hydroxylated (101) face of α-cristobalite SiO2 with 4.9 OH nm⁻² present as single silanols, band of the antisymmetric N-C stretch of CH3 bonded to N (mixed with the rock of CH3 bonded to N; 3 modes per cell) at the reacting site after the step O-H* + Mo(NMe2)4 → O-Mo(NMe2)3* + HNMe2, lateral cell size 1.6 nm²
functional: GGA-PBEsol
remark: not checked against measurements; the product may have lower forms; rough, from few k-points
infrared intensity (per cell, summed over both in-plane directions): 73 km/mol